Computed values

Zr5Sn3P (P63/mcm), As substituting for P, 1 in 4 | r²SCAN | cell parameter a 8.616 angstrom | c-axis lattice parameter 5.953 angstrom | ⟨d⟩ from the doped site to its 6 NNs 2.680 angstrom | change in average atomic volume 0.400 %